Simulation summary

r2SCAN+rVV10 gives ordered Hg0.75Zn0.25F (P2_1/c, monoclinic) a formation enthalpy of -1.6 eV/atom.
r2SCAN predicts that Rh2Ir2Pt4P3 (I4_1md, tetragonal) has a theoretical density of 15.09 g cm⁻³, an energy relative to the most stable decomposition products of 6 meV atom⁻¹, a cohesive energy of 5.78 eV/atom and a DOS at E_F of 0.42 per eV per atom.
r2SCAN predicts that Li2ZnGeC6 (P-6m2) has a magnetic moment per atom of 0.0 μ_B/atom.
HSE06 gives Rb2NaGdH6 (Fm-3m, cubic) a formation enthalpy of -0.3 eV/atom.
r2SCAN predicts that Ca6MgO7 (R-3, rhombohedral) has a formation enthalpy of -3.1 eV/atom.
r2SCAN+rVV10 gives LiIn4Al3As6Te2 (P-4m2, tetragonal) a formation enthalpy of -0.5 eV/atom.
r2SCAN predicts that Pb2ZnTeF4 (Pmn2_1, orthorhombic) has a magnetic moment per atom of 0.0 μ_B/atom.
r2SCAN predicts that the (001) surface of Sc3GeS2 (I4/mmm) (remark: on (001), next to Sc) has a ΔE‡_diss from H2(g) (r²SCAN) of 1.56 eV, a dissociation barrier of adsorbed H2 (r2SCAN) of 1.68 eV, a H2 dissociation TS energy (r2SCAN) of 1.56 eV and a r2SCAN energy of H2 fragments coadsorbed on neighboring sites of 1.25 eV.
r2SCAN gives CsPd5AlS2 (P4/mmm) a theoretical density of 7.31 g cm⁻³, an energy relative to the most stable decomposition products of 22 meV atom⁻¹, a cohesive energy of 4.13 eV/atom and a DOS at E_F of 0.67 per eV per atom.
r2SCAN gives Mg2TaN3 (P2_1/c, monoclinic) a high-frequency dielectric constant ε_∞ (r2SCAN) of 7.11.
r2SCAN gives Ca2La2MgC9 (Pn-3m, cubic) a magnetic moment per atom of 0.0 μ_B/atom.
r2SCAN gives the (110) facet of LaCrB4 (Pbam, orthorhombic) a γ_surf of 2.1 J/m^2.